We ran DFT (PBE) on MgZnO₂ [No. 123] and found that its formation energy from the elements is -2.02 eV atom⁻¹.

We ran DFT (PBEsol) on Ge on the Si site in orthorhombic platinum monosilicide (6.25% Ge-doped) and found that its lattice parameter a is 5.573 Å, its lattice parameter b is 3.628 Å, its lattice parameter c is 5.922 Å, its avg. dopant–NN distance (8 neighbors) is 2.653 Å and its volume change per atom is 0.520 %.

When a (11-20)-oriented CdZnNBr surface [No. 160] (6.9 Å slab) is calculated with SCAN (remark: doubtful: it includes the strain energy of another functional's geometry), the surface formation energy is 0.16 J/m².

We ran HSE06@PBE on a sheet of WMoSe4 [Pmma] (3 layers) and found that its CBM depth below vacuum is 3.64 eV.

We ran WC on the (010) surface of SnGeO4 [Cmmm] (6.6 Å film) and found that its CBM depth below vacuum is 6.33 eV.

We ran vdW-DF-C09 on a (001)-oriented rutile hafnium dioxide surface (19.4 Å slab) and found that its valence band maximum below the vacuum level is 5.51 eV.

We ran DFT (PBE) on Sc on the Nb site (3-fold site) in Ti₃Nb₃Al₂C₄ [No. 164] (11.1% Sc-doped) and found that its lattice parameter a is 3.121 Å, its lattice parameter c is 18.88 Å, its avg. dopant–NN distance (3 neighbors) is 2.220 Å and its volume change per atom is 0.922 %.

When Li4BaP2 [I41/amd] is calculated with DFT (PBEsol), the lattice parameter a is 4.639 Å and the lattice parameter c is 32.32 Å.